{"compound": "Pt8Sc", "space_group": "I4/mmm, tetragonal", "method": "rev-vdW-DF2", "remark": "doubtful: it includes the strain energy of another functional's geometry", "heat of formation [eV per atom]": -0.50}
{"compound": "TiSi3C4", "space_group": "R3m, rhombohedral", "method": "GGA-PBEsol", "heat of formation [eV per atom]": -0.17}
{"compound": "InNi2Nb", "space_group": "P4/mmm, tetragonal", "method": "vdW-DF-cx", "heat of formation [eV per atom]": -0.13}
{"compound": "ordered SrS0.75Se0.25", "space_group": "Pm-3m, cubic", "method": "LDA", "heat of formation [eV per atom]": -2.26}
{"compound": "Ba4N2FI", "space_group": "R-3m", "method": "r²SCAN+SOC", "heat of formation [eV per atom]": -1.63}
{"compound": "Al2GaYN4", "space_group": "Cm, monoclinic", "method": "GGA-PBEsol", "heat of formation [eV per atom]": -1.14}
{"compound": "ZnAg2SiTe4", "space_group": "I-4, tetragonal", "method": "HSE", "heat of formation [eV per atom]": -0.30}
{"compound": "ordered Ba0.5Sr0.5AgSb0.75As0.25", "space_group": "Cm, monoclinic", "method": "HSE", "heat of formation [eV per atom]": -0.89}
{"compound": "ordered Ga0.5Al0.5P0.25Sb0.5As0.25", "space_group": "C2, monoclinic", "method": "LDA", "heat of formation [eV per atom]": -0.30}
{"compound": "SrSe4", "space_group": "Cmmm, orthorhombic", "method": "LDA", "heat of formation [eV per atom]": -0.68}
{"compound": "Pb6S5Se", "space_group": "P-3m1, trigonal", "method": "LDA", "heat of formation [eV per atom]": -0.60}
{"compound": "PtCuTi", "space_group": "P6_3/mmc, hexagonal", "method": "PET-OMAD-S (machine-learned potential)", "heat of formation [eV per atom]": -0.56}